{"formula": "Mg4GeSiO8", "sg": "P3m1", "xc": "rigid-ion Morse (force field)", "compression modulus [GPa]": 110}
{"formula": "In2PAs", "sg": "P-4m2", "xc": "HSE06@PBE", "calculated Eg [eV]": 0.77}
{"formula": "NaLaTi2O6", "sg": "Fm-3m", "xc": "LAK", "remark": "doubtful: it includes the strain energy of another functional's geometry", "formation energy per atom [eV atom⁻¹]": -3.38}
{"formula": "rutile MnF2", "sg": "P42/mnm", "xc": "DFT (PBE)", "remark": "doubtful: it relaxed to a cell whose proportions differ from the given one's by over 8%", "largest local magnetic moment (spin contribution) [μ_B]": 4.442, "experiment": "ordered moment = 5 μB (rutile, for Mn)"}
{"formula": "monoclinic InSe", "case": "+0.75% [010] uniaxial strain", "xc": "PET-OMAD-S+D3(BJ) (machine-learned potential)", "E_strain [meV per atom]": 0.268, "uniaxial stress (tension positive) [GPa]": 0.465}
{"formula": "hcp Ir", "sg": "P63/mmc", "case": "at 5 GPa", "xc": "TPSS", "mean density of states in a window of roughly ±0.2 eV centred on EF [states/eV per atom]": 1.158}
{"formula": "zinc-blende PbTe", "xc": "DFT (PBEsol)", "calculated Eg [eV]": 0.56, "experiment": "PbTe (phase not stated): band gap = 0.3 eV (300 K, direct, at L point)"}
{"formula": "PbTiI6", "sg": "R3", "xc": "vdW-DF2", "lowest zone-center optical phonon frequency (negative if imaginary) [cm⁻¹]": 28.11}